Computed values

With PBEsol, we obtain for Cu$_4$ScP$_2$(11$\bar{2}$0) (space group R$\bar{3}$m, rhombohedral) (9.8-Å-thick slab) an E$_{vac}$ − E$_F$ of 4.53 eV.
Calculations on the (110) surface of Ir4PtAl5 (space group P4/mmm) (8.3 Å film) with r2SCAN yield an E$_{vac}$ − E$_F$ of 5.11 eV.
Calculations on a (001) film of Ta3Mo (about 11 Å thick ({332} on the underlying cubic axes), with Hf for the outermost Ta) with HSE06 yield a density of states within about 0.2 eV of the Fermi energy of 0.683 states/eV per atom.
With PBEsol, we obtain for Hf on the Ca site (HfCa) in Pt$_9$Ca$_2$Sr (space group C2/m, monoclinic) (1 of 6 replaced) a density of states within about 0.4 eV of the Fermi energy of 0.607 states/eV per atom.
Calculations on TiAs(001) (space group P2$_1$3, cubic) (5.0-Å-thick slab) with r2SCAN+SOC (remark: doubtful) yield an E$_{vac}$ − E$_F$ of 4.50 eV.
Calculations on a neutral Ge vacancy in Ti3TaGe2Si6 (space group C222) (24-atom cell) with SCAN+rVV10 yield a density of states within about 0.4 eV of the Fermi energy of 0.412 states/eV per atom.
Calculations on As substituting for Se (site 1 of 2) in Mo2VSe2Te4 (space group P3m1) (1 in 8) with PET-OMat-S (machine-learned potential) (remark: doubtful: it includes the strain energy of another functional's geometry) yield a substitution energy of 1.15 eV.
Calculations on SnSi4CGe4 (space group P1) with r2SCAN yield a directionally averaged hole effective mass (harmonic mean) of 0.162 m0 and a ΔH$_{mix}$ relative to Si$_5$CGe$_4$ (I$\bar{4}$) and Sn$_5$CGe$_4$ (I$\bar{4}$) of 10.17 meV per atom.
With TPSS, we obtain for an ultrathin sheet of SnTeS$_4$ (space group Pmn2$_1$, orthorhombic) (3L) a directionally averaged hole effective mass (harmonic mean) of 0.557 m0.
Calculations on an ultrathin sheet of Nb$_2$NiS$_6$ (space group C2/m, monoclinic) (1 ML) with rVV10 yield a formation energy from the elements of -0.86 eV per atom.
Calculations on a neutral native Zr interstitial ($\mathrm{Zr_{i}}$) in ZrY$_{14}$La (space group P4/mmm, tetragonal) (supercell of 32 atoms) with mTASK yield a density of states within about 0.4 eV of the Fermi energy of 1.216 states/eV per atom.
Calculations on a neutral S-on-Se antisite defect ($\mathrm{S_{Se}}$) in VW$_3$S$_6$Se$_2$ (space group Imm2, orthorhombic) (supercell of 24 atoms) with r2SCAN+D3(BJ) yield an avg. 1NN radial relaxation around the defect (+ outward, − inward) of -0.021 Å and a maximum displacement of a host atom from its unrelaxed position of 0.024 Å.
Calculations on FeNaP (space group P4/nmm, tetragonal) with PET-OMat-S (machine-learned potential) yield a minimum optical phonon frequency ω$_{min}$ at the Γ point (imaginary modes negative) of 157.9 cm-1.
With r2SCAN-L, we obtain for Pd on the Cu site (PdCu) in Zn$_5$CuNi$_2$ (space group I4/mmm, tetragonal) (1 of 4 replaced) (remark: doubtful: it includes the strain energy of another functional's geometry) a substitution energy of -0.67 eV.
With r2SCAN, we obtain for a neutral Bi vacancy (8-fold site) in Ba2Ca4Bi3F2 (space group I4/mmm) (33-atom cell, from the pure elements) a formation energy E$_f$ of 4.17 eV.
Calculations on TaPt8 (space group I4/mmm) with PET-OMAD-S (machine-learned potential) yield an isotropic shear modulus μ (Hill approximation) of 89.51 GPa, an E$_{Hill}$ of 241.2 GPa, a C$_{11}$ of 393.6 GPa, a C$_{12}$ of 174.2 GPa, a C$_{13}$ of 221.9 GPa and a C$_{33}$ of 349.4 GPa.
Calculations on Co substituting for Ni in Ni4AgIn (space group F-43m) (1 in 16) with PBEsol+DMFT yield a long-time d-shell moment in the paramagnet (maximum over sites) of 1.023 μB and a maximum equal-time d-shell moment of 1.655 μB.
With GW (G0W0@r2SCAN), we obtain for Ga substituting for Fe in Na2FeSe2 (space group Ibam) (1 in 6) (remark: not the ground state) a calculated widest gap in the density of states around E$_F$ of 0.908 eV and a calculated energy of the lowest unoccupied state relative to the highest occupied state of 0.908 eV.
With PBEsol, we obtain for Au on the Ni site (AuNi) in Ni$_6$Pd$_2$PtCa$_3$ (space group C2/m, monoclinic) (1 of 18 replaced) (remark: doubtful: it relaxed to a cell whose proportions differ from the given one's by over 8%) a substitution energy of -0.58 eV.
Calculations on As on the O site ($\mathrm{As_{O}}$) (5-fold site) in V$_2$Ba$_3$O$_8$ (space group R$\bar{3}$m, rhombohedral) (1 of 16 replaced) with AM05 yield a net μ$_{spin}$ per cell of 1 μB and a maximum spin magnetic moment on a single atom of 0.613 μB.
Calculations on MgCu2Zn3O6 (space group P31m) with AM05 yield a density of states within about 0.4 eV of the Fermi energy of 0.544 states/eV per atom, a spin polarization ratio near the Fermi energy of -44.86 % and a maximum spin magnetic moment on a single atom of 0.588 μB.
Calculations on Ti substituting for V in HfVS4 (space group P-3m1) (1 in 6) with PBEsol+DMFT (remark: doubtful: the cells may differ in a second way, such as a distortion that only some of them made, so their differences needn't come from the stated change) yield a long-time d-shell moment in the paramagnet (maximum over sites) of 0.977 μB and a maximum equal-time d-shell moment of 1.940 μB.
Calculations on a neutral Ti vacancy defect (VTi) in AuTiZr$_2$ (space group P4/mmm, tetragonal) (vs. pure elements, 32 atoms/cell) with PET-OMat-S (machine-learned potential) yield a formation energy E$_f$ of 2.36 eV.
With PBEsol, we obtain for Mg2FeTaO6 (space group R3) (remark: not the ground state) an isotropic shear modulus μ (Hill approximation) of 75.50 GPa, an E$_{Hill}$ of 196.6 GPa, a C$_{11}$ of 295.7 GPa and a C$_{12}$ of 128.3 GPa.
With HSE06, we obtain for a neutral Li interstitial defect ($\mathrm{Li_{i}}$) in B$_7$P$_4$AsSb$_2$ (space group Cm, monoclinic) (supercell of 42 atoms) a calculated widest gap in the density of states around E$_F$ of 1.259 eV and a calculated energy of the lowest unoccupied state relative to the highest occupied state of 0.000 eV.
Calculations on AlFeMnNb(110) (space group F$\bar{4}$3m, cubic) (10.4-Å-thick slab) with LDA yield a density of states within about 0.2 eV of the Fermi energy of 1.010 states/eV per atom, a spin polarization ratio near the Fermi energy of -33.63 % and a maximum spin magnetic moment on a single atom of 2.385 μB.
With LDA, we obtain for the (001) surface of YScO3 (space group Pnma) (10.8 Å film) a valence band maximum below the vacuum level of 5.92 eV.
With r2SCAN, we obtain for Zn$_3$RhCa$_2$(10$\bar{1}$0) (space group P6$_3$/mmc, hexagonal) (9.2-Å-thick slab) an E$_{vac}$ − E$_F$ of 2.60 eV.
With r2SCAN+rVV10, we obtain for Zr on the Bi site (ZrBi) in a sheet of Bi$_2$Sb$_2$S$_3$Te$_3$ (1 of 4 replaced) (remark: doubtful) an E$_{vac}$ − E$_F$ of 4.30 eV.
With PBEsol, we obtain for OsCoF$_6$(11$\bar{2}$0) (space group R$\bar{3}$, rhombohedral) (7.8-Å-thick slab) a γ$_{surf}$ of 0.91 J/m^2.
With PBEsol, we obtain for S on the O site (SO) (site 1 of 4) in PbB$_4$O$_7$ (space group Pmn2$_1$, orthorhombic) (1 of 28 replaced) (remark: doubtful: the cell isn't fully relaxed) a substitution energy of 4.50 eV.
Calculations on Sr$_2$Ba$_2$S$_3$O (space group I4/mmm, tetragonal) with SG4 yield an isotropic shear modulus μ (Hill approximation) of 29.85 GPa, an E$_{Hill}$ of 75.19 GPa, an ω$_{max}$(Γ) of the simulation cell of 312.7 cm-1, a polycrystalline Poisson's ratio ν (Hill average) of 0.259, a longitudinal sound speed in the polycrystalline material of 4.615 km/s and a v$_t$ (polycrystal) of 2.631 km/s.